First-principles data

rVV10 gives face-centered cubic argon a Hill-averaged shear modulus GH of 2.55 GPa, a Hill-averaged Young's modulus of 6.55 GPa, a second-order elastic constant C11 of 6.91 GPa, a second-order elastic constant C12 of 4.14 GPa and a second-order elastic constant C44 of 3.83 GPa. Measurements on it find a shear modulus of 1 GPa (solid, 76.8 K, Hill average of single-crystal elastic constants), a Young's modulus of 2.6 GPa (solid, 76.8 K, Hill average of single-crystal elastic constants), a C11 of 4.24 GPa (fcc, 10 K), a C12 of 1.83 GPa (solid, single crystal, 0 K, ultrasonic pulse echo) and a C44 of 0.98 GPa (solid, single crystal, 80 K). DFT (PBEsol) predicts that Ba3 O4 Zn1 [R-3c] has a Hill-averaged shear modulus GH of 34.42 GPa, a Hill-averaged Young's modulus of 90.21 GPa, a second-order elastic constant C11 of 142.2 GPa, a second-order elastic constant C12 of 61.68 GPa and a second-order elastic constant C13 of 52.77 GPa. DFT (PBEsol) predicts that Mg2 O3 V1 [Immm] has a Hill-averaged shear modulus GH of 120.4 GPa, a Hill-averaged Young's modulus of 293.9 GPa, a largest local spin magnetic moment μ_spin of 2.299 μB, a Voigt-Reuss-Hill Poisson ratio ν_VRH of 0.220, an isotropic aggregate VP of 8.762 km/s and a transverse acoustic velocity vT in polycrystalline form of 5.247 km/s. EAM (force field) predicts that Au3 Fe4 Pt2 [Imm2] has a Hill-averaged shear modulus GH of 53.88 GPa, a Hill-averaged Young's modulus of 147.6 GPa, a Voigt-Reuss-Hill Poisson ratio ν_VRH of 0.370, an isotropic aggregate VP of 4.018 km/s, a transverse acoustic velocity vT in polycrystalline form of 1.826 km/s and a Debye temperature from elastic wave velocities of 255.8 K.